First-principles data

A surface Hf atom (bonded to 6 O, and to Cl of the adsorbate; 1.1 Å below the adsorbate-free surface's top heavy atom; one of 2 alike) beside intact adsorbed AlCl3 on bare monoclinic-phase HfO2 (001) substrate (adsorption density 0.95 nm⁻²) was studied in r2SCAN ΔSCF on r2SCAN+rVV10 geometries (remark: its lab check passed, but had no case like this; the surface is metastable, as it has a lower form; at best metastable, as a reacted form is lower; less sure for a transition metal in a compound), where its core-level Hf 4f7/2 binding-energy shift (relative to the substrate's own line) equals 0.22 eV, its initial-state part of the Hf 4f7/2 shift (relative to the substrate's own line) equals 0.09 eV and its final-state (screening) part of the Hf 4f7/2 shift (relative to the substrate's own line) equals 0.13 eV.